Calculated properties

At the DFT-r2SCAN level, Zn2SnO4 (P4122) doped to 3.1×10²¹ cm⁻³ with Ta on the Sn sublattice (25% of sites) (periodic arrangement of neutral dopant atoms, cell size and shape as in the undoped r2SCAN bulk) (remark: not checked against measurements) shows an average relative change in lattice parameter for an unconstrained cell of 0.437 %, a Δc/c upon cell relaxation of 0.234 %, a relative change in lattice parameter perpendicular to c at zero stress of 0.538 %, a relative change in lattice parameter per unit dopant concentration of 1.42 Å^3 and a calculated shift in band-gap energy when only the dopants' lattice strain is included of -0.048 eV.